First-principles data

DFT (PBEsol) gives BaFCl (space group P4/nmm) a low-frequency dielectric constant of 8.9. DFT (PBEsol) gives cubic double perovskite Ba2UZnO6 ((001) biaxial strain, ε = +1.5%) a low-frequency dielectric constant of 28.2. DFT (PBEsol) gives ordered Mg0.5Cd0.25Zn0.25O (space group P3m1) ((0001) biaxial strain, ε = +1.2%) (remark: doubtful) a low-frequency dielectric constant of 8.7. DFT (PBEsol) predicts that Y2ScAlO6 (space group R-3) (+0.8% uniaxial strain along [0001]) has a low-frequency dielectric constant of 24.8. DFT (PBEsol) predicts that YGeTaO6 (space group P42nm) has a low-frequency dielectric constant of 29.8. DFT (PBEsol) predicts that ordered Hf0.75Zr0.25O2 (space group P-42m) (remark: doubtful) has a low-frequency dielectric constant of 60.9. r2SCAN meta-GGA gives La2Hf2O7 (space group P21) (keeping the La2Ti2O7 lattice) a low-frequency dielectric constant of 21.9. Measurements on La2Hf2O7 (amorphous) find a static permittivity of 18 (approximate, MBD film on Si). DFT (PBEsol) gives CaCd2P2 (space group P-3m1) (remark: doubtful) a low-frequency dielectric constant of 22.0.